{"formula": "Y6IrO12", "sg": "R-3", "xc": "r2SCAN (on a learned potential's structures, which DFT didn't relax again where its forces were small, with any size correction from that potential's own relaxations)", "oxygen vacancy migration energy for three-dimensional diffusion [eV]": 0.92}